Computed values

In experiments on Pt3Sn (Pm-3m), the melting point is 1365 °C (incongruent). Within r2SCAN, Cu3Au-type Pt₃Sn is found to have a DOS near EF (about ±0.2 eV) of 0.281 states/eV per atom, a mean magnitude of the group velocity on the Fermi surface of 3.243 10⁵ m/s and a melting point of 1254 K.
SnGe2Si2 (R3m) was studied in WC, where its DOS near EF (about ±0.2 eV) equals 0.165 states/eV per atom.